Calculated properties

* orthorhombic SiSe2 in Ibam, N on Se's site: r2SCAN+rVV10 with HSE06 band edges (remark: further charges may be stable) transition level above valence band (0/-1) 1.04 eV, transition level below conduction band (0/-1) 1.58 eV
* C15 LaPt2 in Fd-3m, (111) surface, ending in half a plane of Pt over La: r2SCAN meta-GGA surface energy 1.40 J/m²
* Ba4In2Te2Se5 in No. 127, indium-on-barium antisite defect (In_Ba), 4g position, fractional coordinates 0.15, 0.66, 0, growth environment where the defect forms most readily: r2SCAN+rVV10 with HSE06 band edges formation energy with Fermi level at valence band top (charge +1) -0.15 eV, formation energy with Fermi level at valence band top (charge 0) 0.81 eV, formation energy with Fermi level at valence band top (charge -1) 1.81 eV
* GaAlN2 in I-42d, Ga on Al's site, in the growth that favours it most: r2SCAN with HSE06 band edges formation energy with Fermi level in mid gap 0.06 eV
* C15 HfW2 in Fd-3m, (110) surface, ending in half a plane of W over HfW: r2SCAN meta-GGA work function 3.91 eV
* ordered Hf0.5Zr0.5O2 in No. 115, neutral zirconium vacancy (V_Zr), at the Zr-rich extreme: r2SCAN meta-GGA unrelaxed formation energy 18.21 eV, change of net moment 2 μB
* ZrS3 in No. 11, arsenic atom occupying a sulfur lattice site (As_S), reduced coordinates (0.03, 0.25, 0.83), position 2e: r2SCAN+rVV10 with HSE06 band edges unpaired electrons (charge +3) 0.00, unpaired electrons (charge +2) 1, unpaired electrons (charge +1) 0.00, unpaired electrons (charge 0) 1, unpaired electrons (charge -1) 0.00
* orthorhombic Ca2Ge, lithium atom occupying a calcium lattice site (Li_Ca), Wyckoff position 4c at (0.15, 0.25, 0.58), growth conditions giving the defect its lowest formation energy: r2SCAN with HSE06 band edges formation energy with Fermi level at valence band top (charge 0) 0.45 eV, formation energy with Fermi level at valence band top (charge -1) 0.46 eV
* ZnTi(BO3)2 in P21/c, Zn on Ti's site: DD-RSH-CAM (remark: further charges may be stable) transition level above valence band (-1/-2) 2.32 eV, transition level below conduction band (-1/-2) 3.63 eV
* o-HfO2 in No. 29, tantalum atom occupying a hafnium lattice site neighboring a silicon atom occupying a hafnium lattice site (Ta_Hf–Si_Hf): PBE0 (remark: the host may rearrange around Si_Hf–Ta_Hf(+3)) transition level above valence band (+3/+2) 0.74 eV
* SnGeTe2 in R3m, Sb on Sn's site: r2SCAN+rVV10 with HSE06 band edges transition level above valence band (0/-1) 0.01 eV, transition level below conduction band (0/-1) 0.27 eV
* Ta0.222Mo0.778Si2 in No. 180, random-alloy phase: r2SCAN meta-GGA (remark: Its Ta was calculated without spin, though such an ion may have a moment. In our three tests the state with spin was the lower, so these values may be a wrong state's) formation energy -0.43 eV per atom
* Ag2CO3 in No. 11, electron self-trapping: r2SCAN meta-GGA (remark: no self-trapped carrier was found) trapping energy 0.00 eV
* YF3 in Pnma, Si migration by the interstitial mechanism, orthorhombic, charge 0: HSE06 hybrid DFT migration barrier (along [0 1 0]) 0.56 eV
* InTe in No. 160, indium vacancy (V_In), 3a site at (0, 0, 0.1): HSE06 hybrid DFT (remark: further charges may be stable) transition level above valence band (0/-1) 0.03 eV, transition level below conduction band (0/-1) 0.99 eV
* bcc Mo, vacancy-mediated tungsten diffusion on the molybdenum sublattice: r2SCAN meta-GGA migration barrier (in all three dimensions) 1.74 eV, top of the highest hop in which the guest moves 1.74 eV, activation energy of diffusion 4.78 eV, vacancy formation energy 3.07 eV, solute-vacancy binding energy (positive if they attract) 0.02 eV; vs experimental value: Mo (Im-3m): activation energy of diffusion = 4.7701 eV (for W)